Pt4InB (C2/c) was studied in r²SCAN, where its Bader partial charge averaged over Pt sites equals -0.37 e, its Bader partial charge averaged over In sites equals 1.00 e and its Bader partial charge averaged over B sites equals 0.47 e.

Within r2SCAN+rVV10, UHTeI (R3m, no. 160) is found to have a Bader partial charge averaged over U sites of 1.78 e, a Bader partial charge averaged over H sites of -0.57 e, a Bader partial charge averaged over Te sites of -0.71 e and a Bader partial charge averaged over I sites of -0.50 e.

Within r2SCAN+rVV10, C4H4BaO6 (P21/c) is found to have a Bader partial charge averaged over Ba sites of 1.71 e, a Bader partial charge averaged over H sites of 0.35 e, a Bader partial charge averaged over C sites of 1.12 e and a Bader partial charge averaged over O sites of -1.27 e.

K₂CdBe₂S₄ (C2/m, no. 12) was studied in r²SCAN, where its Bader partial charge averaged over K sites equals 0.82 e, its Bader partial charge averaged over Cd sites equals 0.99 e, its Bader partial charge averaged over Be sites equals 1.68 e and its Bader partial charge averaged over S sites equals -1.50 e.

Within r2SCAN+U, Cs₂PuBr₆ (Fm3̄m, no. 225) is found to have a Bader partial charge averaged over Cs sites of 0.88 e, a Bader partial charge averaged over Pu sites of 2.09 e and a Bader partial charge averaged over Br sites of -0.64 e.

Within r²SCAN, Ni₁₃Pd₂ (P1̄, no. 2) is found to have a Bader partial charge averaged over Ni sites of 0.05 e and a Bader partial charge averaged over Pd sites of -0.30 e.

Within r²SCAN, V₄CP₂ (P6̄2m, no. 189) is found to have a Bader partial charge averaged over V sites of 1.18 e, a Bader partial charge averaged over C sites of -1.82 e and a Bader partial charge averaged over P sites of -1.44 e.

Eu₂VO₄(SO₄) (I4̄m2, no. 119) was studied in r²SCAN, where its Bader partial charge averaged over Eu sites equals 1.99 e, its Bader partial charge averaged over V sites equals 2.26 e, its Bader partial charge averaged over S sites equals 4.09 e and its Bader partial charge averaged over O sites equals -1.29 e.

Within r²SCAN, CePt2Zn (P63/mmc) is found to have a Bader partial charge averaged over Ce sites of 1.64 e, a Bader partial charge averaged over Pt sites of -1.03 e and a Bader partial charge averaged over Zn sites of 0.42 e.

Within r²SCAN, La₂RhZn₇ (P4̄m2, no. 115) is found to have a Bader partial charge averaged over La sites of 1.51 e, a Bader partial charge averaged over Rh sites of -0.95 e and a Bader partial charge averaged over Zn sites of -0.30 e.

Y₂PdTe (Cmcm, no. 63) was studied in r2SCAN+rVV10, where its Bader partial charge averaged over Y sites equals 1.66 e, its Bader partial charge averaged over Pd sites equals -1.85 e and its Bader partial charge averaged over Te sites equals -1.47 e.

CrPS (P2₁3, no. 198) was studied in r²SCAN, where its Bader partial charge averaged over Cr sites equals 1.23 e, its Bader partial charge averaged over P sites equals -0.33 e and its Bader partial charge averaged over S sites equals -0.90 e.

V₂CoIrSi₂ (Pm, no. 6) was studied in r²SCAN, where its Bader partial charge averaged over V sites equals 1.24 e, its Bader partial charge averaged over Co sites equals -1.04 e, its Bader partial charge averaged over Ir sites equals -2.00 e and its Bader partial charge averaged over Si sites equals 0.28 e.

LaCu (Pm-3m) was studied in r²SCAN, where its Bader partial charge averaged over La sites equals 1.21 e and its Bader partial charge averaged over Cu sites equals -1.21 e.

Pt₂PdIn (I4̄m2, no. 119) was studied in r²SCAN, where its Bader partial charge averaged over Pt sites equals -0.44 e, its Bader partial charge averaged over Pd sites equals -0.13 e and its Bader partial charge averaged over In sites equals 1.01 e.

Within r²SCAN, CaPt₄As₆ (C2/c, no. 15) is found to have a Bader partial charge averaged over Ca sites of 1.50 e, a Bader partial charge averaged over Pt sites of -0.54 e and a Bader partial charge averaged over As sites of 0.11 e.